Simulation summary

Q: What does HSE12 give for the (101) surface of V2Pt (I4/mmm) (12.9 Å film)?
A: The WF is 4.5 eV.